Computed values

crystal; case; functional; remark; result
hydrogen interstitial defect in amorphous In-Ga-Mg oxide of metal composition In:Ga:Mg = 1:1:1; EF at the CBM, referenced to ½H2; DD-PBE0; "a learned potential made the glass; not checked against measurements"; "site-to-site standard deviation of the formation energy in charge state +1 0.28 eV; site-to-site standard deviation of the defect formation energy (q = -1, hydride only for q = -1) 0.27 eV"
interstitial H in amorphous In-Ga-Sn oxide (In:Ga:Sn = 4:1:1); Fermi level at the conduction band minimum, against ½H2; hybrid DFT (HSE06); "a learned potential made the glass; not checked against measurements; some of its traps are shallow in r2SCAN, and may ionise in a larger cell"; site-to-site standard deviation of the formation energy in charge state -1 0.62 eV
interstitial H in amorphous Sn-Zn oxide (Sn:Zn = 2:1); Fermi level at the conduction band minimum, against ½H2; HISS; "a learned potential made the glass; not checked against measurements; some of its traps are shallow in r2SCAN, and may ionise in a larger cell"; site-to-site standard deviation of the formation energy in charge state -1 0.68 eV
V_O filled by one H in amorphous Sn-Zn-O, Sn:Zn = 1:2; EF at the conduction band edge, referenced to half the total energies of O2 and H2; DFT (r2SCAN); "a learned potential made the glass; not checked against measurements"; site-to-site standard deviation of the formation energy in charge state +1 0.28 eV